[HSE06 hybrid DFT] Sr2AmRuO6 (P21/c): computed minimum vertical gap between the valence and conduction bands = 1.28 eV